Simulation summary

| Formula | Symmetry | System | Method | Remark | Result |
|---|---|---|---|---|---|
| ZrHf<sub>2</sub>C<sub>2</sub>N | No. 107 | - | DFT (PBE) | - | calculated band gap 0.00 eV |
| δ-tantalum nitride | No. 225 | - | DFT (PBEsol) | - | N(E) within ~0.2 eV of E<sub>F</sub> 0.405 states/eV per atom; avg. Fermi velocity v<sub>F</sub> 9.904 10⁵ m/s |
| cubic CsPbCl3 | Pm-3m | at 2 GPa | PBE+D3(BJ) | - | calculated band gap 1.67 eV |
| CuPt-ordered Ga<sub>2</sub>AsSb | No. 160 | - | DFT (PBEsol) | - | mean atomic volume 25.6 Å³/atom |
| NiHg4 | Im-3m | at 6 GPa | r2SCAN meta-GGA | doubtful | N(E) within ~0.2 eV of E<sub>F</sub> 0.242 states/eV per atom |
| VZrS2Se2 | P3m1 | - | r2SCAN meta-GGA | - | magnetic moment 0.17 μB per atom |
| EuBi3 | P4/mmm | -0.75% biaxial strain in the (001) plane | PET-OMat-S (machine-learned potential) | - | energy relative to the unstrained structure 0.651 meV atom⁻¹; ⟨σ<sub>∥</sub>⟩ (tension positive) -0.492 GPa |
| Li3Ag | Fm-3m | - | r2SCAN meta-GGA | - | N(E) within ~0.2 eV of E<sub>F</sub> 0.342 states/eV per atom; avg. Fermi velocity v<sub>F</sub> 8.283 10⁵ m/s |